{"formula": "Be3CoO4", "sg": "I-42m", "xc": "GGA-PBEsol", "direction-averaged hole mass m_h (harmonic mean) [m0]": 4.953, "max. atomic spin moment m_s [μ_B]": 2.375}
{"formula": "Cd₃ZnS₃Se", "sg": "R3m", "xc": "revTPSS", "direction-averaged hole mass m_h (harmonic mean) [m0]": 0.312}
{"formula": "K₃NaTe₂O₆", "sg": "P3̄", "case": "biaxial ε_∥ = -2.4%, (0001) plane", "xc": "r²SCAN+D4", "direction-averaged hole mass m_h (harmonic mean) [m0]": 2.154, "E_strain [meV/atom]": 7.071, "average in-plane normal stress (+ tensile, − compressive) [GPa]": -2.417}
{"formula": "yttrium orthoborate (YBO₃)", "sg": "Pm3̄m", "xc": "TPSS", "direction-averaged hole mass m_h (harmonic mean) [m0]": 0.704}
{"formula": "Na₃CoO₃", "sg": "I4̄3m", "case": "uniaxial strain ε = -2.25% along [001]", "xc": "GGA-PBE", "remark": "doubtful", "direction-averaged hole mass m_h (harmonic mean) [m0]": 2.428}
{"formula": "SnSi₇C₈", "sg": "P3m1", "xc": "GGA-PBE", "direction-averaged hole mass m_h (harmonic mean) [m0]": 0.617}
{"formula": "Hf₂TiSiO₈", "sg": "I4̄m2", "case": "under +2.4% shear between [110] and [001]", "xc": "GGA-PBEsol", "direction-averaged hole mass m_h (harmonic mean) [m0]": 5.226, "E_strain [meV/atom]": 1.205, "tangential stress [GPa]": 1.414}
{"formula": "ScInZn₂Al₂O₈", "sg": "Pm", "case": "under 3 GPa pressure", "xc": "GGA-PBE", "remark": "doubtful", "direction-averaged hole mass m_h (harmonic mean) [m0]": 1.835}
{"formula": "Hf₂ZrTiO₈", "sg": "P4̄2m", "case": "biaxial ε_∥ = -1.2%, (001) plane", "xc": "PW91", "remark": "doubtful", "direction-averaged hole mass m_h (harmonic mean) [m0]": 2.463}
{"formula": "Ti₂GeO₆", "sg": "C222", "xc": "LAK", "direction-averaged hole mass m_h (harmonic mean) [m0]": 2.286}
{"formula": "Hf3Si3N8", "sg": "R3", "xc": "GGA-PBE", "remark": "doubtful", "direction-averaged hole mass m_h (harmonic mean) [m0]": 1.997}
{"formula": "Ba₂BiTaSe₆", "sg": "Fm3̄m", "xc": "GGA-PBE", "direction-averaged hole mass m_h (harmonic mean) [m0]": 0.492}
{"formula": "NaLaHfSnO₆", "sg": "I4̄", "xc": "GGA-PBEsol", "remark": "doubtful", "direction-averaged hole mass m_h (harmonic mean) [m0]": 1.661}
{"formula": "BaSrMn₂O₆", "sg": "P6̄m2", "case": "uniaxial strain ε = -2.4% along [11̄00]", "xc": "r²SCAN", "remark": "not the ground state; doubtful", "direction-averaged hole mass m_h (harmonic mean) [m0]": 3.180}
{"formula": "Pb₃ZrTi₂O₉", "sg": "Pm", "case": "biaxial ε_∥ = +2.4%, (001) plane", "xc": "GGA-PBE", "direction-averaged hole mass m_h (harmonic mean) [m0]": 0.548}
{"formula": "wurtzite GaP", "sg": "P63mc", "xc": "r²SCAN+D3(BJ)-ATM", "direction-averaged hole mass m_h (harmonic mean) [m0]": 0.288, "experiment": "GaP (F-43m): hole mass = 0.5 m_e (mean value)"}
{"formula": "AlGaHfMoO8", "sg": "Cm", "case": "-1.2% biaxial strain in the (010) plane", "xc": "vdW-DF-C09", "remark": "doubtful", "direction-averaged hole mass m_h (harmonic mean) [m0]": 6.957}
{"formula": "4H-SiC", "sg": "P63mc", "case": "+1% biaxial strain in the (11-20) plane", "xc": "GGA-PBE", "direction-averaged hole mass m_h (harmonic mean) [m0]": 0.668, "E_strain [meV/atom]": 3.376, "average in-plane normal stress (+ tensile, − compressive) [GPa]": 5.191, "experiment": "unstrained SiC (4H, P63mc): hole mass = 1 m_e (density-of-states)"}
{"formula": "SnGeSi2O8", "sg": "Imm2", "case": "-2% biaxial strain in the (010) plane", "xc": "BLYP", "direction-averaged hole mass m_h (harmonic mean) [m0]": 1.415}
{"formula": "SnCd₃Br₈", "sg": "P6̄m2", "xc": "DFT-LDA", "direction-averaged hole mass m_h (harmonic mean) [m0]": 1.357}
{"formula": "WMoSSe₃", "sg": "P3m1", "case": "biaxial ε_∥ = +1.5%, (0001) plane", "xc": "vdW-DF-C09", "direction-averaged hole mass m_h (harmonic mean) [m0]": 0.756}
{"formula": "SnSrTi₂O₆", "sg": "P4mm", "xc": "revPBE", "remark": "doubtful", "direction-averaged hole mass m_h (harmonic mean) [m0]": 0.754}
{"formula": "hexagonal Gd2O3", "sg": "P-3m1", "case": "+1% biaxial strain in the (0001) plane", "xc": "GGA-PBEsol", "remark": "doubtful", "direction-averaged hole mass m_h (harmonic mean) [m0]": 1.000}
{"formula": "Na₅Cl₄Br", "sg": "R3̄m", "xc": "GGA-PBEsol", "direction-averaged hole mass m_h (harmonic mean) [m0]": 1.171}
{"formula": "KAgGeS₃", "sg": "P2₁", "xc": "PBE+D3(BJ)", "remark": "doubtful", "direction-averaged hole mass m_h (harmonic mean) [m0]": 1.262}
{"formula": "HfZr₂TiO₈", "sg": "Cm", "case": "under 4 GPa pressure", "xc": "GGA-PBE", "remark": "doubtful", "direction-averaged hole mass m_h (harmonic mean) [m0]": 3.106}
{"formula": "LiO₃Cl", "sg": "P2₁/m", "xc": "GGA-PBEsol", "remark": "doubtful", "direction-averaged hole mass m_h (harmonic mean) [m0]": 2.862}
{"formula": "CaCu₂O₄", "sg": "I4₁/a", "case": "biaxial ε_∥ = -1.5%, (001) plane", "xc": "r²SCAN", "remark": "doubtful", "direction-averaged hole mass m_h (harmonic mean) [m0]": 4.326}
{"formula": "InGaAlP3", "sg": "P3m1", "xc": "GGA-PBE", "direction-averaged hole mass m_h (harmonic mean) [m0]": 0.239, "polycrystalline shear modulus in the Voigt-Reuss-Hill approximation [GPa]": 41.20, "E_VRH [GPa]": 103.7, "c11 [GPa]": 132.8, "c12 [GPa]": 43.58}
{"formula": "BST 50/50 (BaSrTi₂O₆)", "sg": "P4/mmm", "xc": "WC", "remark": "doubtful", "direction-averaged hole mass m_h (harmonic mean) [m0]": 1.138}
{"formula": "GeSi₂O₆", "sg": "C222", "case": "uniaxial strain ε = +0.5% along [001]", "xc": "DFT-LDA", "remark": "doubtful", "direction-averaged hole mass m_h (harmonic mean) [m0]": 2.950}
{"formula": "HgZn₂S₂Se", "sg": "P3m1", "xc": "GGA-PBEsol", "direction-averaged hole mass m_h (harmonic mean) [m0]": 0.185, "polycrystalline shear modulus in the Voigt-Reuss-Hill approximation [GPa]": 24.42, "E_VRH [GPa]": 65.30, "c11 [GPa]": 102.1, "c12 [GPa]": 47.71}